HSE06+D3(BJ) run on ordered TiBr2.5Cl0.5 (space group Amm2), fixed Zr2Br5Cl cell finished: magnetic moment per atom = 0.25 Bohr magnetons per atom
r2SCAN+rVV10 run on CrSeS (space group P3m1), fixed VSeS cell finished: magnetic moment per atom = 0.78 Bohr magnetons per atom
r2SCAN run on HgMn3Se3Te (space group P3m1), ↑↓↑↓ spin stacking of (11-20) planes finished: magnetic moment per atom = 0.00 Bohr magnetons per atom
HSE06 run on cubic perovskite KMnCl3, (111) in-plane biaxial strain of -1% finished: magnetic moment per atom = 0.00 Bohr magnetons per atom
PBEsol run on LaCrSe3 (space group R-3) finished: magnetic moment per atom = 0.00 Bohr magnetons per atom
MS1 run on ZnCuAl4O8 (space group F-43m), pressurized to 8 GPa finished: magnetic moment per atom = 0.07 Bohr magnetons per atom
sX-LDA run on TlCdCrCl6 (space group P312) finished: magnetic moment per atom = 0.33 Bohr magnetons per atom
r2SCAN run on NaGdRuH6 (space group F-43m) finished: magnetic moment per atom = 0.78 Bohr magnetons per atom
SOGGA run on Fe4CoSb4 (space group I4/m) finished: magnetic moment per atom = 1.14 Bohr magnetons per atom
SCAN+rVV10 run on FePt4Zn (space group P4/mmm) finished: magnetic moment per atom = 0.64 Bohr magnetons per atom
r2SCAN run on Zr5Ti3Co2Ag6 (space group I4mm) finished: magnetic moment per atom = 0.31 Bohr magnetons per atom
PBEsol run on Ru3NiCo3 (space group R3m) finished: magnetic moment per atom = 0.54 Bohr magnetons per atom
N12-SX run on NaAgMnTe2 (space group Cm) finished: magnetic moment per atom = 0.00 Bohr magnetons per atom
PBEsol run on Ti3VO8 (space group Pm) finished: magnetic moment per atom = 0.08 Bohr magnetons per atom
PBEsol run on NiTa2Cl12 (space group P-1) finished: magnetic moment per atom = 0.13 Bohr magnetons per atom
SOGGA run on V3FeAl2C2 (space group P3m1), (0001) in-plane biaxial strain of +1% finished: magnetic moment per atom = 0.23 Bohr magnetons per atom
r2SCAN run on V2InO6 (space group C2/m) finished: magnetic moment per atom = 0.11 Bohr magnetons per atom
r2SCAN run on Ca2CrO4 (space group I4/mmm), +1.5% shear strain between [110] and [001] finished: magnetic moment per atom = 0.29 Bohr magnetons per atom
PBEsol run on Ru2Co2Ni3 (space group Cmmm) finished: magnetic moment per atom = 0.67 Bohr magnetons per atom
LDA+U run on MnSb4Se7 (space group C2/m), spin-parallel state finished: magnetic moment per atom = 0.42 Bohr magnetons per atom
r2SCAN run on CaNiO3 (space group Pm-3m) (remark: doubtful) finished: magnetic moment per atom = 0.00 Bohr magnetons per atom
LDA run on Y2TiPd6 (space group P6/mmm) (remark: doubtful) finished: magnetic moment per atom = 0.00 Bohr magnetons per atom
PBEsol run on MgVSe2 (space group C2/m) finished: magnetic moment per atom = 0.00 Bohr magnetons per atom
PBEsol run on Mg4MnCd3S4Te4 (space group Cm), under uniaxial strain of +1.5% in the [010] direction finished: magnetic moment per atom = 0.31 Bohr magnetons per atom